Mo [No. 229], In randomly substituted for Mo, c = 12.0/100 per lattice site | DFT (PBEsol) | density of states at the Fermi level: 0.60 states/(eV atom)
AlNi [No. 221], Sn randomly substituted for Al, c = 6.1/100 per lattice site, or 12% relative to Al sites only | DFT (PBEsol) | density of states at the Fermi level: 0.38 states/(eV atom)
Al3Zr [I4/mmm], free-standing 3.66 nm thick (001) film, D023 structure, 25 atomic layers, both faces Al-terminated and cut 2.14 Å above the next Al/Zr layer | RPBE on rescaled r2SCAN geometries | density of states at the Fermi level: 0.369 states/(eV atom)
Ir [No. 225], Mg randomly substituted for Ir, c = 5.8/100 per lattice site | DFT (PBEsol) | density of states at the Fermi level: 0.88 states/(eV atom)